Simulation summary

1. AuCuSn2 in P-3m1: PET-OMat-S (machine-learned potential) (remark: without LO-TO splitting) highest Γ-point phonon frequency 201 cm⁻¹
2. BiSbSe<sub>3</sub> in R3m, no. 160: rev-vdW-DF2 (remark: without LO-TO splitting) highest Γ-point phonon frequency 187 cm⁻¹
3. WGeSi in C2/m, no. 12: PET-OMAD-S (machine-learned potential) (remark: without LO-TO splitting) highest Γ-point phonon frequency 391 cm⁻¹
4. GaAl<sub>2</sub>AsSb<sub>2</sub> in Imm2, no. 44: MACE-MPA-0 (machine-learned potential) (remark: without LO-TO splitting) highest Γ-point phonon frequency 316 cm⁻¹
5. YSc<sub>2</sub>N<sub>3</sub> in I4/mmm, no. 139: PET-OMAD-S+D3(BJ) (machine-learned potential) (remark: without LO-TO splitting) highest Γ-point phonon frequency 617 cm⁻¹
6. Hf<sub>5</sub>NbC<sub>6</sub> in C2/m, no. 12: PET-MAD-S 1.6 (machine-learned potential) (remark: without LO-TO splitting) highest Γ-point phonon frequency 674 cm⁻¹
7. HfMoCN in P3m1, no. 156: MACE-MPA-0 (machine-learned potential) (remark: without LO-TO splitting) highest Γ-point phonon frequency 534 cm⁻¹
8. Mo<sub>3</sub>S<sub>4</sub>SeTe in Cm, no. 8: PET-OMat-S+D3(BJ) (machine-learned potential) (remark: without LO-TO splitting) highest Γ-point phonon frequency 438 cm⁻¹
9. NbWO<sub>4</sub> in Cmmm, no. 65: LDA (remark: without LO-TO splitting) highest Γ-point phonon frequency 726 cm⁻¹
10. NbMo2 in Fmmm: PBEsol (remark: without LO-TO splitting) highest Γ-point phonon frequency 239 cm⁻¹
11. ScIn<sub>2</sub>GaO<sub>6</sub> in P-6m2, no. 187: SevenNet-l3i5 (machine-learned potential) (remark: without LO-TO splitting) highest Γ-point phonon frequency 611 cm⁻¹
12. MoTeSe in C2/m: PET-MAD-S 1.6+D3(BJ) (machine-learned potential) (remark: without LO-TO splitting) highest Γ-point phonon frequency 318 cm⁻¹
13. NiSnSb<sub>2</sub> in R3m, no. 160: PET-OMat-S (machine-learned potential) (remark: without LO-TO splitting) highest Γ-point phonon frequency 210 cm⁻¹
14. SnSi2Ge3 in Imm2: PBE (remark: without LO-TO splitting) highest Γ-point phonon frequency 388 cm⁻¹
15. NaSbSeTe in Pmn21: SevenNet-0+D3(BJ) (machine-learned potential) (remark: doubtful; without LO-TO splitting) highest Γ-point phonon frequency 230 cm⁻¹
16. W<sub>3</sub>Ge<sub>2</sub>Si<sub>4</sub> in C2/m, no. 12: LDA (remark: without LO-TO splitting) highest Γ-point phonon frequency 416 cm⁻¹
17. BaPbSn<sub>2</sub>S<sub>4</sub> in C2/m, no. 12: PET-OMat-S (machine-learned potential) (remark: without LO-TO splitting) highest Γ-point phonon frequency 224 cm⁻¹
18. Nb<sub>3</sub>VC<sub>2</sub>N<sub>2</sub> in P-6m2, no. 187: PET-MAD-S 1.6 (machine-learned potential) (remark: without LO-TO splitting) highest Γ-point phonon frequency 724 cm⁻¹
19. Ti<sub>3</sub>Sn<sub>2</sub>Sb<sub>2</sub> in C2/m, no. 12: SevenNet-l3i5 (machine-learned potential) (remark: without LO-TO splitting) highest Γ-point phonon frequency 234 cm⁻¹
20. Fe2Ni in I4/mmm: PET-OMat-S (machine-learned potential) (remark: without LO-TO splitting) highest Γ-point phonon frequency 278 cm⁻¹
21. TaNbC<sub>2</sub> in P4/mmm, no. 123: PBEsol (remark: without LO-TO splitting) highest Γ-point phonon frequency 623 cm⁻¹
22. W<sub>2</sub>MoS<sub>4</sub>Se<sub>2</sub> in Cm, no. 8: PET-MAD-S 1.6+D3(BJ) (machine-learned potential) (remark: without LO-TO splitting) highest Γ-point phonon frequency 422 cm⁻¹
23. Ta<sub>2</sub>WMo<sub>2</sub> in Fmmm, no. 69: PET-OMat-S (machine-learned potential) (remark: without LO-TO splitting) highest Γ-point phonon frequency 231 cm⁻¹
24. PbSnSTe in R3m: PBE (remark: without LO-TO splitting) highest Γ-point phonon frequency 160 cm⁻¹